First-principles data

crystal; symmetry; system; theory; lattice parameter a [angstrom]; D_calc [g/cc]; mean distance to the closest neighbouring atom [angstrom]; smallest first-neighbour distance of aluminum [angstrom]; maximum distance from Al to its first-shell neighbors [angstrom]; mean transverse strain ε_trans [%]
Mo6PtAl intermetallic; Pm-3; uniaxially strained by +0.75% along [111]; DFT (PBEsol); 4.944; 10.96; 2.511; 2.748; 2.760; -0.247